We ran DFT (r2SCAN) on the CaRhIn2(170) surface (Cmcm, orthorhombic) and found that its γ_surf is 0.90 J m⁻².

We ran PBE0 on Mg2Ti3O8 (P-1) and found that its V/N is 10.5 Å3/atom.

We ran DFT (r2SCAN) on SrBiO2I (Cmcm, orthorhombic) and found that its magnetic moment is 0.00 μB/atom.

When ZnBe2N2 (R-3m, rhombohedral) is calculated with DFT (r2SCAN), the ΔEf is -0.71 eV atom⁻¹.

When LiCdSb (F-43m) is calculated with r²SCAN+rVV10, the shear modulus is 26 GPa and the Young's modulus (Y) is 65 GPa.

We ran hybrid DFT (HSE06) on Mg2GeO4 (Fd-3m, cubic) (temperature: 300) and found that its lattice thermal conductivity along the c axis at 300 K (BTE, HSE06) is 31.35 W/m·K.

We ran hybrid DFT (HSE06) on CsHgGaTe3 (C2/c) and found that its calculated bandgap is 1.63 eV.

When K3Pb5ThF17 (P1, triclinic) is calculated with hybrid DFT (HSE06), the calculated direct band gap is 5.63 eV.